r2SCAN+rVV10 run on hydroxylated m-HfO2(-111) (2.3 terminal OH and 2.3 μ-OH per nm²), band of the bend of OH bonded to two Hf (the 3rd highest in wavenumber of 4 such; one mode per cell) at the reacting site after the step (O)2HfCl2* + H2O → (O)2HfCl(OH)* + HCl (earlier: HfCl4 binds at O-H and loses Cl as HCl, then the grafted group loses Cl as HCl to another O-H), cell covering 1.3 square nanometres (remark: not checked against measurements; the product may have lower forms) finished: IR intensity per cell from the dynamic dipole normal to the surface = 0.3 km/mol